We ran DFT-r2SCAN on Er at the In position in cubic indium(III) phosphide (F-43m) (charge-neutral) and found that its distance from Er to P (the 4 nearest P) is 2.66 Å and its stretching force constant between Er and P (the 4 nearest P) is 6.4 eV/Å².